DFT results

Formula & Case & Theory & Remark & log10[uptake rate on Mo(110) / uptake rate on SiO$_{2}$] at 250 °C & log10[uptake rate on Mo(110) / uptake rate on SiO$_{2}$] at 400 °C \\
\hline
clean Mo(110) vs. amorphous SiO$_{2}$ with 4.1 OH/nm² & initial uptake of MoO2Cl2 after the inhibitor butyl(dimethylamino)dimethylsilane (100 Pa; a layer with a one-molecule gap in each cell wherever it stays), at 10 Pa precursor & transition-state theory on r2SCAN+rVV10 (no better than guessing on published processes) & this method missed its lab check on sticking probabilities; first steps on ideal surfaces, not a film's selectivity; one patch of a glass that a learned potential made; the slab has a lower form; this approach missed its lab check on selectivity; uptake on Mo(110) is rough; uptake on SiO2 may be too high & 5.2 & 5.1 \\